We ran r2SCAN on H interstitial near the amorphous ZrO2/amorphous Al2O3 interface (host a-ZrO2, depth from interface 2: 1.6 Å, bonded neighbors: 1 O at q = +1, 2 Zr at q = -1) (remark: one site in one model; a metastable level in HSE06; the H stays a proton, with its electrons on the stack's own atoms; its depth differs with its charge; the same calculation in HSE06 missed its lab check) and found that its Fermi level above the amorphous ZrO2 VBM at which charge states 0 and -1 have equal formation energy is 1.49 eV.

We ran r2SCAN with semicore states on a Ga atom (bonded to 4 O at 1.81 to 1.87 Å) (the higher in coupling of 2 such) in non-crystalline In–Ga–Zn oxide with [In]:[Ga]:[Zn] = 1:3:2 (no defects, quench #8) (remark: such values missed their lab check; a learned potential made the glass) and found that its ⁷¹Ga quadrupole coupling C_Q (eQV_zz/h) is 16.2 MHz.

When gaseous ZrF4(OH2) (name: aquatetrafluorozirconium) is calculated with binary-encounter-Bethe (BEB) theory on G0W0 levels//ωB97X-D3(BJ) (remark: not checked against measurements), the electron-impact ionization rate constant (Maxwellian EEDF, Te = 2 eV) is 3.7e-17 m³/s, the electron-impact ionization rate constant (Maxwellian EEDF, Te = 3 eV) is 6.1e-16 m³/s, the electron-impact ionization rate constant (Maxwellian EEDF, Te = 5 eV) is 6.5e-15 m³/s and the electron-impact ionization rate constant (Maxwellian EEDF, Te = 10 eV) is 4.9e-14 m³/s.

We ran HSE06 on r2SCAN geometries on an O atom (bonded to 2 In and 2 Ga; 2.48 Å from the defect) at an O vacancy holding one H (charge +1; as H on metal; the missing O was bonded to 3 In and 1 Ga; nearest metals In at 2.1 Å, In at 2.3 Å, In at 2.3 Å, Ga at 2.4 Å and Ga at 3.7 Å) in non-crystalline In–Ga–Zn oxide with [In]:[Ga]:[Zn] = 3:2:1 (remark: such values missed their lab check; a learned potential made the glass; the sign means little, as η is near 1) and found that its ¹⁷O C_Q is -3.39 MHz.

When the reaction CH2C(CH2)NC* → CH2CCH2* + CN* on Ni-terminated δ-Ni2Si(100) (axes b < a < c) precovered with 7.6 Si per nm² (1.05 nm² of surface per periodic cell) is calculated with optB88-vdW//rev-vdW-DF2 (remark: the same calculation in rev-vdW-DF2 missed its lab check on clean surfaces' barriers; the barrier may be too high, as the path starts above the reactants' lowest state), the activation energy from the adsorbed reactant is 1.32 eV, the reverse activation energy relative to the separately adsorbed products is 1.10 eV and the transition-state destabilization relative to the clean surface, both energies referenced to the gas (positive = less stable) is 0.20 eV.

When *AlI2 → *AlI + *I on NiAl(100) (Al-terminated) is calculated with rev-vdW-DF2 (remark: this method missed its lab check; an adsorbate has partly split), the activation energy from the adsorbed reactant is 0.14 eV.

When the aqueous [Hf(C3H2O4)2(OH)(H2O)2]⁻ ion (pentagonal bipyramidal, singlet, ligand bound by 4 carboxyl O; ligand, in any protonation state: malonate) is calculated with B3LYP-D4/C-PCM with no outer waters, the distance from the most positive H to its bonded O atom is 0.971 angstrom, the ZPVE is 445.3 kJ/mol and the hafnium coordination number (CN) is 7.

When the complex formed by the H interstitial and a Hf vacancy (H_i–V_Hf) in baddeleyite-type HfO2 (overall spin moment 0 μB when the defect charge is -1, 1 μB when it is -2, metastable arrangement when it is -2) is calculated with DD-r2SCAN (remark: one charge is never the lowest (negative U); the carrier changes its orbital on the way; one vibration describes it poorly; the host also self-traps holes; such barriers missed their lab check, and real ones can be far lower), the hole capture barrier Eb (classical, CCD, initial charge state q = -2) is 0.55 eV.

We ran rev-vdW-DF2 on the reaction ScCl3* → ScCl2* + Cl* on Al/Sc-terminated Al3Sc(111) precovered with 5.2 C2H5 per nm² (1.16 nm² cell) (remark: the saddle has no imaginary mode on a rigid slab; the layer rearranges into a higher form than its reference, and a lower one may exist; getting through the layer probably has a higher barrier) and found that its dTS(Sc-Cl), breaking bond is 4.47 angstrom, its q_Bader(ads) at the TS is -0.39 e and its ZPE(TS) − ZPE(reactant state) is 0.00 eV.

When Ga substituting for Si at the vacancy-type Frank partial dislocation in Si (Fd-3m) (Burgers vector 1/3⟨111⟩, line along ⟨110⟩, fault plane (111), core structure: 5/7 ring, with every atom fourfold, one defect per 15.4 Å of line) is calculated with r2SCAN (remark: not checked against measurements), the +1/0 charge-state transition energy at the dislocation core, referenced to the bulk valence band edge is 0.25 eV and the 0/-1 charge-state transition energy at the dislocation core, referenced to the bulk valence band edge is 0.37 eV.

We ran LAK on r2SCAN geometries on an O atom (bonded to 4 In at 2.17 to 2.24 Å) in a-In-Ga-O (cation ratio In:Ga = 3:1) (no defects, quench #5) (remark: such values missed their lab check; a learned potential made the glass) and found that its ¹⁷O C_Q is 1.95 MHz.

When subsurface interstitial F under the ferromagnetic Co(0001) surface (2.1 F atoms/nm², most stable site up to 2.15 Å deep) is calculated with rev-vdW-DF2, the F height above the topmost atoms of the clean surface is -0.88 angstrom, the minimum F–Co interatomic distance is 1.94 angstrom, the Bader charge on F is -0.72 e and the Δm of the slab is 1.1 μB.

When MoOBr adsorbed on tetragonal MoSi2(110) with mixed Mo/Si termination is calculated with detailed balance with unit sticking on RPBE//rev-vdW-DF2 (remark: the same calculation in rev-vdW-DF2 missed its lab check on binding energies), the log10 of the rate constant for desorption in s⁻¹ at 200 °C is -24.4, the log10 of the rate constant for desorption in s⁻¹ at 300 °C is -16.9 and the log10 of the rate constant for desorption in s⁻¹ at 400 °C is -11.7.

When an In atom (bonded to 6 O; 2.67 Å from the defect) at two interstitial H from a split H2 (charge 0; as one H on metal and a hydroxyl; the metals nearest to either H are Zn at 1.6 Å, Zn at 1.7 Å, In at 2.6 Å, Zn at 2.6 Å and In at 2.6 Å) in a-In-Zn-O (cation ratio In:Zn = 2:1) is calculated with LAK on r2SCAN geometries (remark: such values missed their lab check, which had only other elements; a learned potential made the glass), the C_Q(¹¹⁵In) is -269 MHz.

We ran optB88-vdW//rev-vdW-DF2 on elimination of the cyclopentadienyl ligand from surface-bound Al(N(CH3)2)2(cyclopentadienyl), leaving Al(N(CH3)2)2* and cyclopentadienyl* on the Al-terminated (10-11) face of Ni2Al3 (remark: the same calculation in rev-vdW-DF2 missed its lab check; an adsorbate's ring lies on the surface, and has nearly left its metal) and found that its activation energy from the adsorbed reactant is 0.63 eV.

We ran r2SCAN on a Ga atom (bonded to 4 O; 3.69 Å from the defect) at an O vacancy holding two H (charge 0; as two H on metals; the missing O was bonded to 2 In and 2 Zn; nearest metals In at 2.2 Å, In at 2.2 Å, Zn at 2.4 Å, Zn at 3.1 Å and Zn at 3.1 Å) in non-crystalline In–Ga–Zn oxide with [In]:[Ga]:[Zn] = 2:1:3 (remark: not checked against measurements; a learned potential made the glass; with the core hole its sign may differ) and found that its initial-state Ga 1s core-level binding energy shift relative to the Ga average in the defect-free film is -0.15 eV and its initial-state ΔBE(Ga 1s) vs. the same atom without the defect is -0.04 eV.

When C trapped at a vacancy of Si in NiSi (Pnma) (C next to 5 Ni) is calculated with r2SCAN, the shortest C-Ni interatomic distance is 1.93 angstrom and the distance from C to the nearest ideal Si lattice site (vacant) is 0.33 angstrom.

When As on N's site next to B on Ga's site in wurtzite GaN (P63mc) (charge 0, Cs symmetry, local vibrational mode: the 2nd highest of 5) is calculated with HSE06 at r2SCAN's lattice (remark: may lie within the host's longitudinal optical band), the harmonic frequency is 778 cm-1.

We ran r2SCAN+rVV10 on the reaction O-Si(OMe)3* + H2O → O-Si(OH)(OMe)2* + MeOH (co-reactant's ligand exchange; following O-H* + Si(OMe)4 → O-Si(OMe)3* + MeOH; the grafted Si is bonded to one O of the surface) on low-cristobalite SiO2(101) carrying 4.9 single (Q³) SiOH groups per 100 Å² (calculated in a cell of 1.63 square nanometers) and found that its highest occupied level of the slab relative to the vacuum level before the reaction is -7.34 eV, its lowest unoccupied energy level of the starting slab with respect to vacuum is -1.09 eV, its post-reaction HOMO level of the slab relative to E_vac (any gaseous by-product removed) is -7.51 eV and its lowest unoccupied orbital energy of the slab on the vacuum scale after the step, once any gaseous product has left is -1.24 eV.

When an ordered monolayer of the aminosilane C12H29NSi (O-H* + R-SiMe2(NMe2) → O-SiMe2R* + HNMe2, R = octyl) on α-Al2O3(1-102), hydroxylated with 4.1 singly coordinated (terminal) OH and 4.1 bridging OH per nm² (molecular coverage 2.05 nm⁻², 1 per periodic cell) is calculated with r2SCAN+rVV10 on rev-vdW-DF2 geometries (remark: not checked against measurements), the per-molecule reaction energy ΔEr (from the uncoated surface and gaseous reactant, ΔEr < 0 favorable) is -1.54 eV.

We ran DD-PBE0 on interstitial H in amorphous InGaZnO4 of low density (4.75 g/cm³) (Fermi level at the conduction band minimum, against ½H2) (remark: a learned potential made the glass; the activation energy is too high, to judge by measurements) and found that its std. dev. over samples of the combined lowest formation energy and long-range migration barrier, charge +1 is 0.16 eV.

We ran DD-r2SCAN on the C interstitial (C_i) in m-ZrO2 (M_tot = 0 μ_B at q = +2, M_tot = 1 μ_B at q = +1) (remark: one charge is never the lowest (negative U); the host also self-traps holes; such barriers missed their lab check, and real ones can be far lower) and found that its hole capture barrier Eb (classical, CCD, initial charge state q = +1) is 0.83 eV and its nonradiative hole capture barrier in the Marcus approximation, charge state +1 before capture is 1.04 eV.

We ran r2SCAN with semicore states on an O atom (bonded to 2 In and 2 Zn at 2.05 to 2.22 Å) in a-In-Zn-O (cation ratio In:Zn = 5:1) (no defects, quench #4) (remark: such values missed their lab check; a learned potential made the glass) and found that its ¹⁷O C_Q is 3.99 MHz.

When an O atom (neighbours Ga at 1.87 Å (which has 4 O), Ga at 1.91 Å (4 O), Ga at 2.01 Å (5 O), Zn at 2.37 Å (4 O); 2.94 Å from the defect) at an O vacancy (charge 0; the missing O was bonded to 1 Ga and 2 Zn; nearest metals Ga at 1.5 Å, Zn at 1.5 Å, Zn at 1.9 Å, Ga at 3.0 Å and Zn at 3.3 Å) in amorphous Ga-Zn oxide (Ga:Zn = 1:2) is calculated with r2SCAN (remark: not checked against measurements; a learned potential made the glass; with the core hole its sign may differ), the initial-state O 1s core-level binding energy shift relative to the O average in the defect-free film is 0.70 eV and the initial-state ΔBE(O 1s) vs. the same atom without the defect is 0.36 eV.

We ran DD-RSH-CAM on Rh incorporated on the Si sublattice (RhSi) in ZrSiO4 (I41/amd) and found that its shortest Rh–O bond length, q = -1 is 1.89 angstrom, its Rh displacement from the ideal lattice site, charge state -1 is 0.31 angstrom, its shortest Rh–O bond length, q = -2 is 1.91 angstrom, its Rh displacement from the ideal lattice site, charge state -2 is 0.57 angstrom, its shortest Rh–O bond length, q = -3 is 1.99 angstrom and its Rh displacement from the ideal lattice site, charge state -3 is 0.71 angstrom.

When substitutional C at the O site with added H near the interface between amorphous Al2O3 and bixbyite In2O3(001) (at a depth of 2.5 Å from interface 1 in bixbyite In2O3) is calculated with r2SCAN (remark: one site in one model; one charge is only metastable; includes a wider rearrangement of the stack; the same calculation in HSE06 missed its lab check), the charge-transition level (+1/0) above the valence band edge of bixbyite In2O3 is 1.87 eV.

We ran r2SCAN+rVV10 on K on Sb's site in stibnite Sb2S3 (Pnma) (on the 4c site with 6 S neighbours at a mean 2.84 Å) and found that its shortest K–S bond length, q = 0 is 2.96 angstrom, its K displacement from the ideal lattice site, charge state 0 is 0.73 angstrom, its shortest K–S bond length, q = -2 is 3.01 angstrom and its K displacement from the ideal lattice site, charge state -2 is 0.55 angstrom.

When Sn diffusion via vacancies in zirconium carbide (ZrC) (Fm-3m) (C-site substitutional–vacancy pair, vacancy also on the C site) is calculated with optB86b-vdW on r2SCAN geometries (remark: not checked against measurements), the binding energy of the solute–vacancy pair (positive values mean binding) is 0.18 eV.

When a Zn atom (bonded to 5 O; to 4 O without the defect; 2.47 Å from the defect) at interstitial H (charge -1; as a hydroxyl; nearest metals Zn at 2.2 Å, Zn at 2.3 Å, Zn at 2.4 Å, Zn at 2.4 Å and Zn at 2.5 Å) in a-In-Zn-O (cation ratio In:Zn = 1:5) is calculated with LAK on r2SCAN geometries (remark: such values missed their lab check; a learned potential made the glass; metals trap two of the electrons, and in HSE06 such forms are almost never as stable as charge +1; includes a lasting rearrangement of the glass), the nuclear quadrupole coupling constant C_Q of ⁶⁷Zn is 18.4 MHz.

When P on Ti's site in amorphous Ti42C17N41 (mean over sites) is calculated with RPBE on r2SCAN geometries (remark: not checked against measurements; a learned potential made the glass; only 1 site gave a value; sites were chosen for an easy hop of the host's atom), the activation energy of the vacancy hop relative to that of Ti itself (difference in barriers minus vacancy binding) is 0.10 eV.

When the band of the bend of SiH bonded to three Si (2 modes per cell) at the reacting site after the step AsH3(g) → AsH2* + H* (at the two atoms of one dimer (bare Si and bare Si)) on bare Si0.75Ge0.25(001)-2×1 (cell covering 2.4 square nanometres) is calculated with r2SCAN+rVV10 (remark: the product may have lower forms), the ω_harm (lowest mode of the band) is 614 cm-1 and the harmonic wave number of the uppermost mode in the band is 627 cm-1.

When an O atom (bonded to 2 Ga and 1 Zn; 2.19 Å from the defect) at an O vacancy with one H 3.0 Å away (charge -1; as H on metal; the missing O was bonded to 2 Ga and 2 Zn; the metals nearest to the vacant site are Ga at 1.1 Å, Ga at 1.7 Å, Zn at 2.5 Å, Ga at 3.2 Å and Zn at 3.4 Å) in a-Ga-Zn-O (cation ratio Ga:Zn = 2:1) is calculated with r2SCAN (remark: not checked against measurements; a learned potential made the glass; metals trap two of the electrons; includes a lasting rearrangement of the glass; without the cell's charged background, about 0.2 eV higher per unit of positive charge; with the core hole its sign may differ), the initial-state O 1s core-level binding energy shift relative to the O average in the defect-free film is -0.01 eV and the initial-state ΔBE(O 1s) vs. the same atom without the defect is 0.27 eV.